1. TaW2Mo, (010)-oriented slab, about 11 Å thick (on the ordered crystal's own axes), with Nb for the outermost Mo: HSE06 hybrid DFT work function 4.82 eV
2. La2Pt6Pd2P [Cm], neutral vacant platinum site (6-fold site), 33-atom cell: r2SCAN meta-GGA mean outward shift of the defect site's first shell of neighbours -0.045 Å, largest shift of a host atom 0.176 Å
3. Mg3BeC4N8 [I222]: DFT (PBEsol) volume 12.7 Å³ per atom
4. Ir2Rh(100) [I4/mmm], 4.0 Å film: r2SCAN meta-GGA mean distance to the nearest neighbour 2.541 Å, distance between the film's outermost nuclei 2.503 Å, shortest distance between two atoms 2.472 Å
5. PtPdTe3S, Cu substituting for Pt in a sheet, 1 in 4: SCAN+rVV10 (remark: doubtful: the cell isn't fully relaxed) density of states within about 0.4 eV of the Fermi level 0.385 states/eV per atom
6. SrIn2Bi [Pmmn], (100) surface, 9.7 Å film: rev-vdW-DF2 calculated band gap 0.00 eV
7. Fe3Co5 [R-3m]: r2SCAN+rVV10 density of states within about 0.4 eV of the Fermi level 0.664 states/eV per atom, spin polarisation near the Fermi level -59.35 %, largest spin moment on one atom 3.048 μB
8. D019 MoCo3, zirconium replacing cobalt, 1 in 18: PET-OMat-S (machine-learned potential) substitution energy 1.53 eV
9. ScBiTe3 [R3m], sheet, 1 layer: rVV10 energy of formation -0.59 eV per atom
10. SrNiGe2 [Cmcm], (001) surface, 8.3 Å film: DFT (PBEsol) work function 3.74 eV
11. Mo3VS3Te5 [P1], neutral Te vacancy (site 4 of 5), 24-atom cell: r2SCAN+rVV10 mean outward shift of the defect site's first shell of neighbours 0.101 Å, largest shift of a host atom 0.503 Å
12. SrAsF [Cmcm]: r2SCAN meta-GGA lattice constant a 4.249 Å, lattice constant b 13.93 Å, lattice constant c 4.197 Å, density 4.853 g/cm³, mean distance to the nearest neighbour 2.474 Å, mean distance from As to its 2 nearest neighbours 2.462 Å
13. Ba2Ca2SbBiS [I4mm]: r2SCAN meta-GGA calculated smallest direct gap 0.857 eV
14. HfVS2Te2, sheet: HSE03 net moment 0.24 μB per atom
15. In3GaSe4 [P1], neutral vacant selenium site (site 2 of 8), 32-atom cell, from the pure elements: PET-OMat-S+D3(BJ) (machine-learned potential) defect formation energy 2.21 eV
16. MoVS4, neutral S vacancy (next to 2 Mo and 1 V) in a sheet, 36-atom cell: r2SCAN+SOC density of states within about 0.4 eV of the Fermi level 0.417 states/eV per atom